First-principles data

[PBEsol] W [Im-3m], randomly placed Sn atoms on W sites, 6.0 per 100 lattice sites: typical nearest-neighbor distance d(Sn–Sn) = 3.30 Å, typical distance d(Sn–W) to the closest W atom = 2.76 Å, typical nearest-neighbor distance d(W–W) = 2.68 Å